First-principles data

- HfO2 in the tetragonal P42/nmc phase with 6.25% barium and 12.5% niobium substitution on the cation sublattice, zero stress, one Hf26Nb4Ba2O64 special quasirandom structure (SQS): r²SCAN+rVV10 (remark: not checked against measurements; the tetragonal cell is distorted, and is tetragonal only on average; the cell is held, and may deform if free) ε∞ (mean) 4.80
- polar orthorhombic (Pca21) HfO2 with La on 6.25% of the cation sites and compensating vacancies on 1.56% of the O sites, with the dopants filling adjacent cation planes in turn, normal to the polar phase's b axis, stress-free, Hf30La2O63 cell: HSE06 hybrid DFT (remark: not checked against measurements) ε∞ (mean) 4.39